Simulation summary

tetragonal CsO2 (space group I4/mmm); PET-OMat (a learned potential that was trained on PBE), at its own relaxed structure and not DFT's; formation energy from the elements: -0.87 eV atom⁻¹ [measured: formation enthalpy -289.5 kJ/mol (single crystal, 298 K)]